First-principles data

[rev-vdW-DF2] the reaction Al(C2H5)2F* → Al(C2H5)2* + F* on Al-terminated D023-ZrAl3(110) (remark: a reactant or product has no intact minimum): Al-F distance in the transition state (breaking bond) = 3.25 Å, magnitude of the transition state's imaginary frequency (rigid slab) = 81 cm-1, net Bader charge on the adsorbate in the transition state = -1.42 e, zero-point correction to the forward barrier = -0.02 eV